Compound & Space group & Case & Functional & Remark & Result & observed \\
\hline
rhombohedral CuGeAsSe & R3m & - & DFT (PBEsol) & - & volume per atom 21.4 Å^3/atom & - \\
CaInF6 & - & (001) film, slab thickness of about 13 Å & r2SCAN meta-GGA & - & density of electronic states g(E) within roughly 0.2 eV on either side of the Fermi level 2.052 states/eV per atom & - \\
BaPdSn & P213 & (001) surface, 14.2 Å film & HISS & doubtful: it includes the strain energy of another functional's geometry & E_surf 0.79 J/m2 & - \\
monoclinic AgCuAl & P21/m & - & r2SCAN meta-GGA & - & ΔHf -0.08 eV atom⁻¹ & - \\
orthorhombic Au7CuIn2Sb2 & Fmmm & Zn incorporated on the Au sublattice (Zn_Au) (6-fold site), on 1 of 14 sublattice sites & DFT (PBEsol) & doubtful & substitution energy 0.47 eV & - \\
TiNi8 & I4/mmm & (100) surface, 3.7 Å film & DFT (PBEsol) & - & E_surf 2.82 J/m2 & - \\
K2Ag2GeS4 & Fddd & (001) surface, 10.4 Å film & HSE06 hybrid DFT & - & electron affinity 2.37 eV & - \\
hexagonal TaRh3 & P63/mmc & (0001) surface plane, 6.6 Å thin film & r2SCAN+SOC & - & workfunction 5.00 eV & - \\
monoclinic digallium trisulfide & - & I incorporated on the S sublattice (I_S) (site 2 of 3), on 1 of 18 sublattice sites & DFT-LDA & doubtful: it includes the strain energy of another functional's geometry & substitution energy 1.53 eV & - \\
tetragonal RuO2 (ruthenia) & P42/mnm & (100) surface plane, 8.9 Å thin film & DFT (PBEsol) & - & density of electronic states g(E) within roughly 0.2 eV on either side of the Fermi level 0.548 states/eV per atom & - \\
orthorhombic SrPb3Te4 & Cmmm & - & r2SCANh & - & computed largest eigenvalue gap in the neighborhood of the Fermi level 1.666 eV; computed HOMO-LUMO energy gap ΔEHL 1.666 eV & - \\
rhombohedral SrMgNiGa & R3m & - & r2SCAN meta-GGA & - & ΔHf -0.24 eV atom⁻¹ & - \\
tetragonal Rh2CoAl4 & P4/mmm & - & AM05+SOC & - & density of electronic states g(E) within roughly 0.4 eV on either side of the Fermi level 0.468 states/eV per atom & - \\
HfRu2FeC & C2/m & - & r2SCAN meta-GGA & - & volume per atom 12.6 Å^3/atom & - \\
L12 trinickel aluminide & - & - & PBEsol+DMFT & - & largest screened d-shell local moment in the paramagnetic phase 0.152 μB; maximum equal-time d-shell moment 0.999 μB & - \\
orthorhombic Pd4BiAs3 & Imm2 & (010) surface plane, 12.0 Å thin film & HSE06 hybrid DFT & doubtful: it includes the strain energy of another functional's geometry & E_surf 0.95 J/m2 & - \\
orthorhombic CuBSe2 & Pna21 & (010) surface plane, 11.0 Å thin film & HSE06 hybrid DFT & - & VBM depth below vacuum 5.77 eV & - \\
orthorhombic LaAuSTe & Pbcm & neutral Au vacancy (V_Au), pure-element reservoirs, 32-atom supercell & vdW-DF3-opt2 & doubtful: it includes the strain energy of another functional's geometry & ΔEf 0.54 eV & - \\
chalcopyrite AgInSe2 & I-42d & S substituting for Se, 1 in 20 & HSE06 hybrid DFT & - & computed largest eigenvalue gap in the neighborhood of the Fermi level 1.078 eV; computed HOMO-LUMO energy gap ΔEHL 1.078 eV & undoped AgInSe2 (chalcopyrite, I-42d): band gap = 1.24 eV (300 K) \\
monoclinic Sr4SbBr5 & C2/m & (010) surface plane, 4.6 Å thin film & HSE06 hybrid DFT & - & computed smallest valence-to-conduction band gap at the same k-point 2.198 eV & - \\
cubic Ni4AuS8 & F-43m & neutral antisite Au on the Ni sublattice (Au_Ni), supercell of 26 atoms & HSE06 hybrid DFT & - & density of electronic states g(E) within roughly 0.4 eV on either side of the Fermi level 0.407 states/eV per atom & - \\
tetragonal WRuCo2 & P4/mmm & neutral Co vacancy (V_Co), supercell of 32 atoms & r2SCAN meta-GGA & - & density of electronic states g(E) within roughly 0.4 eV on either side of the Fermi level 0.799 states/eV per atom & - \\
monoclinic Pb4SnSe5 & C2/m & - & DFT (PBEsol) & - & volume per atom 28.0 Å^3/atom & - \\
cubic MgMnCr4Se8 & F-43m & neutral Cr vacancy (V_Cr), supercell of 28 atoms & DFT (PBEsol) & - & total spin moment ms of the cell 28 μB; largest atomic spin magnetic moment 3.974 μB & - \\